Computed values

2H-WS2 (P63/mmc), interstitial Ni, in the growth that favours it most, with chemical potentials relative to the elements of 0 eV for Ni by r²SCAN+rVV10 with HSE06 band edges (remark: a lower state may be missing; the defect may not keep this charge in a larger cell; not checked against measurements) → E_form at the VBM (q = +2) 1.11 eV
aqueous oxidation of the Si-Si bond of Si(SiH3)(PH2)(OH)-SiH3 (a cluster model of silicon with phosphorus) by peracetic acid, stepwise oxidation mechanism, 3 additional explicit waters, etchant concentration 1 mol/L by LC-ωPBE-D3(BJ)/SMD//B3LYP-D4 (remark: this method missed its lab check) → reactant-complex free energy at 25 °C, referenced to the free reactants 19.0 kJ/mol, first transition-state free energy with respect to infinitely separated reactants (silicon–oxygen bond formation and hydrogen transfer, 25 °C) 77.9 kJ/mol, Gibbs free energy of the intermediate (adduct) relative to the separated reactants at 25 °C 78.5 kJ/mol, free energy of the second transition state (formation of the Si-O bond with cleavage of the Si-Si and O-O bonds) with respect to the isolated reactants at 25 °C 106.2 kJ/mol, free energy of the product complex with respect to the isolated reactants at 25 °C -499.5 kJ/mol